Computed values

When the (O_i + Ge_Si) complex in α-quartz SiO2 [No. 154] (charge -1, spin 1/2, about C1 symmetry, nucleus: O with 1 Si at 1.79 Å, 1 Ge at 1.81 Å and 1 O at 2.04 Å, part of the defect, 2.04 Å from the atom with the most spin) is calculated with DD-PBE0 on HSE06 geometries, the ¹⁷O hyperfine coupling (Axx + Ayy + Azz)/3 is -12.1 MHz, the oxygen-17 anisotropic hyperfine constant b, defined by A∥ = a + 2b is -83.0 MHz, the oxygen-17 quadrupole coupling constant (QCC) is 7.45 MHz and the local spin population from Voronoi analysis is 0.476 electrons. When one HCl molecule in hydrogen-free a-SiOC containing 9 at.% carbon (Si42C10O64 cell) (diffusion bottleneck of a single cell, in an Si10C1O9 ring, centered 2.32 Å from the closest atom of the guest-free glass, closest contact d(H–O) = 1.65 Å) is calculated with PBE0-D3(BJ) on r²SCAN+rVV10 geometries (remark: not checked against measurements; the glass is a bond-switching model; for the intact gas, which may also react with the glass; the top is approximate, as no saddle converged), the activation energy of permeability (peak of the lowest-barrier path across the glass, gas-phase reference) is 0.63 eV and the migration barrier from the lowest-energy site to the highest saddle point on the most favorable path through the glass is 1.12 eV. When Ti diffusing interstitially in 4H-SiC [No. 186] (path: the lowest for long-range travel within one plane, charge +2) is calculated with PBEsol (remark: the supercell may bias an open shell's anisotropy; not checked against measurements), the biaxial strain sensitivity of the activation energy for migration, (001) plane, tension positive is 115 meV/%, the (∂Em/∂ε)_min over orientations, uniaxial stress along [100], tension positive is 9 meV/% and the maximum strain derivative of the migration barrier over orientations, uniaxial stress along [100] (tensile strain positive) is 93 meV/%. When a Ga atom (bonded to 5 O; 3.66 Å from the defect) at an O vacancy (charge +2; the missing O was bonded to 3 In; nearest metals In at 2.3 Å, In at 2.4 Å, In at 2.5 Å, In at 2.8 Å and Ga at 3.7 Å) in amorphous InGaO_x (In/Ga = 3/1) is calculated with LAK on r²SCAN geometries (remark: such values missed their lab check; a learned potential made the glass), the ⁷¹Ga NMR quadrupolar coupling parameter C_Q is 21.8 MHz.